Simulation summary

Pt3Cu2 (C2/m) by PBEsol → a-axis length 4.685 Å, lattice parameter b 2.701 Å, unit-cell parameter c 10.99 Å, density 17.19 g/cm^3, average distance from each atom to its closest neighbor 2.581 Å, average distance between Pt and its 12 nearest neighbours 2.733 Å
MnAl2O4 spinel (Fd-3m) by PBEsol+U+SOC (remark: not the ground state) → largest single-site spin moment (m_max) 4.610 μ_B, maximum absolute site-resolved orbital moment m_orb 0.001 μ_B [measured: ordered moment 3.91 μB (cubic, for Mn, 4.2 K)]
cubic Ba₃ScO (Pm3̄m, cubic) by r²SCAN → bulk modulus K 27 GPa
monoclinic Hf₅Ti₂C₇ (C2/m, monoclinic), neutral carbon vacancy (V_C) (site 4 of 4), 42-atom simulation cell by PBEsol → N(E) within ~0.4 eV of E_F 0.190 states/eV per atom
Zr3CuAl3Si2 (P-62m), (10-10) surface, 17.4 Å film by TASK → work function Φ 3.22 eV
orthorhombic MoNi₂Si₃ (Pmc2₁, orthorhombic), neutral antisite nickel on the silicon sublattice (Ni_Si) (9-fold site), 24-atom simulation cell by OFR2 → N(E) within ~0.4 eV of E_F 0.497 states/eV per atom
tetragonal BeAl₂SiN₄ (I4̄2m, tetragonal), aluminum-site mercury (Hg_Al), on 1 of 16 sublattice sites by PBEsol → net spin magnetization integrated over the cell 1 μ_B, largest single-site spin moment (m_max) 0.113 μ_B
triclinic ordered SiSbTe₁.₅S₁.₅ (P1, triclinic) by r²SCAN+D3(BJ) → volume 28.2 Å^3/atom
Ag4AlGa3Te8 (P1) by HSE06 → volume 30.5 Å^3/atom
rhombohedral Sc₂BiSe (R3̄m, rhombohedral) by PBEsol → N(E) within ~0.4 eV of E_F 0.498 states/eV per atom
Ba3GeO (Pnma) by r²SCAN+rVV10 → volume 30.5 Å^3/atom
Ba6Os2N6O (R-3) by r²SCAN+D3(BJ) → volume 21.5 Å^3/atom
(0 1 0) orthorhombic ScAlTa₂O₈ surface (Cmmm, orthorhombic), 10.1 Å thick layer by HSE06 → E_vac − E_VBM 8.02 eV
CaAu2AgAl2 (P-3m1), (11-20) surface, 8.9 Å film by r²SCAN+SOC → computed energy gap 0.00 eV
monoclinic MgLaNi₂As₂ (C2/m, monoclinic), magnesium-site lead (Pb_Mg), on 1 of 4 sublattice sites by PET-OMat-S (machine-learned potential) → energy of substitution 2.35 eV
Ir4PtAl5 (P4/mmm), (110) surface, 4.1 Å film by PBEsol → work function Φ 5.08 eV